Calculated properties

free-standing (001) slab of tetragonal (P42/nmc) HfO2 with 6 cation layers, indexed on a 3.6 × 3.6 × 5.2 Å cell, with 1 H2O taken up on each face per 25 Å² cell by r2SCAN on r2SCAN+rVV10 geometries (remark: not checked against measurements) -> energy of the crystal that it was cut from relative to the bulk monoclinic (P21/c) phase 147.5 meV per cation
free-standing (001) slab of tetragonal (P42/nmc) ZrO2 with 6 cation layers, indexed on a 3.6 × 3.6 × 5.2 Å cell, with 1 × (O replaced by 2 Cl) on each face per 26 Å² cell by HSE06 on r2SCAN+rVV10 geometries (remark: not checked against measurements) -> energy of the crystal that it was cut from relative to the bulk monoclinic (P21/c) phase 95.3 meV per cation
free-standing (110) slab of tetragonal (P42/nmc) Hf0.5Zr0.5O2 with 2 cation layers, indexed on a 3.6 × 3.6 × 5.2 Å cell, Hf and Zr in alternate planes, bare, held to its symmetry by r2SCAN+rVV10 (remark: not checked against measurements) -> energy of the crystal that it was cut from relative to the bulk monoclinic (P21/c) phase 94.9 meV per cation